Simulation summary

Q: What does r²SCAN+rVV10 give for tetragonal MoSi<sub>2</sub> (001)/cubic ZnS (110) (remark: this method failed a lab check: work of separation)?
A: The work of separation is 1.16 J/m².

Task: estimate the r²SCAN+rVV10 result for cubic BaF<sub>2</sub> (110)/tetragonal AgGaS<sub>2</sub> (101).
Answer: work of separation 0.612 J/m², shortest distance across 1.84 Å and interface dipole -2.29 eV

Q: What does r²SCAN+rVV10 give for hexagonal MoS<sub>2</sub> (0001)/hexagonal AlN (11-20), fit 3?
A: The work of separation is 0.392 J/m², the shortest distance across is 2.82 Å and the interface dipole is -0.234 eV.

Task: estimate the r²SCAN+rVV10 result for hexagonal MoSe<sub>2</sub> (0001)/rhombohedral InF<sub>3</sub> (01-12).
Answer: work of separation 0.313 J/m², shortest distance across 3.03 Å and interface dipole -0.339 eV

Task: estimate the r²SCAN+rVV10 result for Pm-3m TmMg(110) on I41/amd HfSiO4(101) (remark: this method failed a lab check: work of separation).
Answer: work of separation 2.05 J/m²

Q: What does r²SCAN+rVV10 give for Pm-3m KMgF3(110) on Fm-3m CsF(100), fit 2?
A: The work of separation is 0.394 J/m², the shortest distance across is 1.94 Å and the interface dipole is 1.67 eV.

Task: estimate the r²SCAN+rVV10 result for D022 NbGa<sub>3</sub> (112)/cubic SrO (100) (remark: this method failed a lab check: work of separation).
Answer: work of separation 0.916 J/m²

Task: estimate the r²SCAN+rVV10 result for hexagonal Ru (10-11)/zircon-type HfSiO<sub>4</sub> (110) (remark: this method failed a lab check: work of separation).
Answer: work of separation 1.43 J/m²

Q: What does r²SCAN+rVV10 give for cubic CoSi (110)/tetragonal ZrO<sub>2</sub> (100) (remark: this method failed a lab check: work of separation)?
A: The work of separation is 1.40 J/m².

Q: What does r²SCAN+rVV10 give for Fm-3m LiBr(100) on P-4m2 InGaP2(112) [zincblende (110)], fit 3?
A: The work of separation is 0.212 J/m², the shortest distance across is 2.79 Å and the interface dipole is -0.555 eV.

Q: What does r²SCAN+rVV10 give for trigonal PtSe<sub>2</sub> (0001)/cubic Li<sub>2</sub>Se (111) (remark: this method failed a lab check: work of separation)?
A: The work of separation is 0.305 J/m².

Task: estimate the r²SCAN+rVV10 result for cubic LaZn (100)/body-centered tetragonal In (110).
Answer: work of separation 1.94 J/m², shortest distance across 2.83 Å and contact potential -0.0682 eV

Task: estimate the r²SCAN+rVV10 result for cubic TiN (100)/tetragonal TiAlN<sub>2</sub> (110) [rock salt (100)], fit 2.
Answer: work of separation 3.47 J/m², shortest distance across 1.98 Å and contact potential 0.334 eV

Task: estimate the r²SCAN+rVV10 result for monoclinic LuNbO<sub>4</sub> (010)/monoclinic TaON (100).
Answer: work of separation 2.26 J/m², shortest distance across 2.09 Å and interface dipole -0.904 eV

Task: estimate the r²SCAN+rVV10 result for orthorhombic BaTiO<sub>3</sub> (010)/cubic ZnS (100).
Answer: work of separation 1.26 J/m², shortest distance across 1.91 Å and interface dipole -2.01 eV

Q: What does r²SCAN+rVV10 give for Nb (110) deposited on TiO2-terminated SrTiO<sub>3</sub> (001) (cubic perovskite type) (remark: this method failed a lab check: a work of adhesion's change between two substrates)?
A: The work of separation is 2.57 J/m², the work of adhesion (at most twice the metal's surface energy) is 2.57 J/m² and the contact angle is 87.9 degrees.

Q: What does r²SCAN+rVV10 give for hexagonal Re (0001)/L12 HfIr<sub>3</sub> (111)?
A: The work of separation is 6.19 J/m², the shortest distance across is 2.64 Å and the contact potential is 0.0993 eV.

Q: What does r²SCAN+rVV10 give for Fm-3m NaCl(100) on Pnma CuSbS2(001)?
A: The work of separation is 0.277 J/m², the shortest distance across is 3.07 Å and the interface dipole is 0.00344 eV.

Q: What does r²SCAN+rVV10 give for hexagonal Mg (0001)/trigonal Ti<sub>3</sub>O (0001), fit 2?
A: The work of separation is 2.54 J/m², the shortest distance across is 2.79 Å and the contact potential is -0.834 eV.

Q: What does r²SCAN+rVV10 give for hexagonal AlN (11-20)/orthorhombic FeSe<sub>2</sub> (010)?
A: The work of separation is 0.524 J/m², the shortest distance across is 2.49 Å and the interface dipole is -0.233 eV.

Q: What does r²SCAN+rVV10 give for cubic CuBr (110)/orthorhombic Sc<sub>2</sub>Se<sub>3</sub> (001)?
A: The work of separation is 0.808 J/m², the shortest distance across is 2.30 Å and the interface dipole is 0.0753 eV.

Task: estimate the r²SCAN+rVV10 result for fcc Rh (110)/C49 ZrSi<sub>2</sub> (010), fit 2.
Answer: work of separation 5.58 J/m², shortest distance across 2.30 Å and contact potential -0.824 eV

Q: What does r²SCAN+rVV10 give for hexagonal BeO (11-20)/trigonal SiO<sub>2</sub> (01-11)?
A: The work of separation is 0.907 J/m², the shortest distance across is 1.48 Å and the interface dipole is -0.967 eV.

Q: What does r²SCAN+rVV10 give for tetragonal TiAlN<sub>2</sub> (001) [rock salt (100)]/cubic KMgF<sub>3</sub> (100), fit 2 (remark: this method failed a lab check: work of separation)?
A: The work of separation is 1.53 J/m².